Simulation summary

Calculations on dissolved Cd in TiC [Fm-3m] (rich limits set by the pure elements or spontaneous vacancies, ignoring other compounds) with optB86b-vdW on r²SCAN geometries (remark: the same calculation in r2SCAN missed its lab check; this route is in doubt) yield a Q (V_Ti mechanism, equilibrium, Ti-rich, from the most stable site) of 9.29 eV and an activation energy for Ti-vacancy-mediated diffusion at equilibrium under C-rich conditions, referenced to the most stable site of 6.70 eV.